[r2SCAN + Landauer transport] interstitial S solute at the asymmetric 52.2° Σ75 (3 4̄ 0)/(2 1̄1 10) boundary in fcc Cu, site at rank 21 of 62 in descending stability according to a machine-learned interatomic potential, solute atoms per area 1.04 nm⁻² (remark: this method missed its lab check on pure metals' clean boundaries; the solute changed the boundary's structure): additional specific resistance due to the solute = 0.112 fΩ m², area-normalized resistance = 0.308 fΩ m², mean reflection coefficient for electrons = 26.4 %, areal Landauer conductance = 0.8593 ×10¹⁵ S/m²
[ωB97M-V//ωB97X-D3(BJ)] gaseous MnCp(OH), name: (cyclopentadienyl)(hydroxo)manganese (remark: spin-contaminated): E(cation, optimized) − E(cation, neutral geometry) = -0.27 eV
[scalar-relativistic Hartree-Fock] isolated F⁰–K⁰ atom pair, lowest electronic state found, relative to the separated-atom limit (remark: not checked against measurements): interaction energy at a separation of 0.125 Å = 8782.9 eV, interaction energy at a separation of 0.15 Å = 6468.9 eV, interaction energy at a separation of 0.2 Å = 3797.0 eV, interaction energy at a separation of 0.25 Å = 2383.5 eV, interaction energy at a separation of 0.3 Å = 1585.9 eV, interaction energy at a separation of 0.35 Å = 1113.3 eV
[scalar-relativistic r2SCAN] isolated Be⁰–Lu⁰ atom pair, unrestricted formalism, lowest electronic state obtained: number of spin-up minus spin-down electrons with the atoms 0.15 Å apart = 5, number of spin-up minus spin-down electrons with the atoms 0.2 Å apart = 5, number of spin-up minus spin-down electrons with the atoms 0.25 Å apart = 5, number of spin-up minus spin-down electrons with the atoms 0.3 Å apart = 5, number of spin-up minus spin-down electrons with the atoms 0.35 Å apart = 3, number of spin-up minus spin-down electrons with the atoms 0.4 Å apart = 1
[HSE06 on r2SCAN geometries] a-InGaZnO (In:Ga:Zn = 4:2:3), In atom (bonded to 5 O; 3.75 Å from the defect) at interstitial H (charge +1; as a hydroxyl; nearest metals Zn at 2.4 Å, In at 2.5 Å, Zn at 2.5 Å, In at 2.6 Å and In at 2.6 Å) (remark: such values missed their lab check, which had only other elements; a learned potential made the glass; the sign means little, as η is near 1): ¹¹⁵In NQCC (C_Q) = -186 MHz
[r2SCAN+rVV10] Si₂₂C₂₂O₃₃H₆₆ supercell representing low-k OSG (SiCOH) with one terminal methyl per Si, one NH3 molecule, guest in the most stable position of one cell, its centre 2.28 Å from the nearest atom of the empty glass, nearest guest–host pair H–H at 2.31 Å (remark: not checked against measurements; the glass is a bond-switching model): solution energy (relative to the free gas, negative if bound) = -0.43 eV, change in zero-point energy on dissolution = 0.06 eV
[r2SCAN+rVV10] isolated Au atom on suspended defect-free single-layer h-BN, strained 4% biaxially in tension, at its adsorption site (remark: this method missed its lab check): vertical distance from the sheet midplane = 2.35 Å
[HSE06 on r2SCAN+rVV10 geometries] w-GaN with Be at 18.8% of the metal sites and charge-balancing vacancies at 6.25% of the N sites, cell relaxed to zero stress, single Ga₃₉Be₉N₄₅ SQS, lowest-energy polarization inversion path found with no imposed uniformity, 48 f.u. (remark: not checked against measurements): transition-state energy for polarization switching, relative to the initial polar state = 93.8 meV per formula unit